Y2Co3Ga9 (Cmcm) by r2SCAN meta-GGA => calculated density 7.56 g/cm³, formation energy ΔE_cp relative to the most competing phases -5 meV/atom, cohesive energy E_c 3.88 eV per atom, electronic DOS g(E_F) 0.35 per eV per atom